According to r2SCAN+U, triclinic Dy<sub>5</sub>V<sub>2</sub>O<sub>12</sub> (space group P-1) has a first-neighbor distance r(V–O) of 1.79 Å and a first-neighbor distance r(Dy–O) of 2.27 Å.
At the r2SCAN+rVV10 level, tetragonal In<sub>2</sub>GeTe<sub>4</sub> (space group I-42m) shows a real dielectric function ε<sub>1</sub>(633 nm) of 13 and an imaginary part of the dielectric constant at a wavelength of 633 nm of 6.0.
According to r2SCAN+U, Ce2(SeO3)3 (space group Pnma) has a formation energy per atom of -2.11 eV per atom.
According to r²SCAN, cubic SrLaAg<sub>2</sub> (space group Fm-3m) has a real dielectric function ε<sub>1</sub>(633 nm) of -0.24 and an imaginary part of the dielectric constant at a wavelength of 633 nm of 11.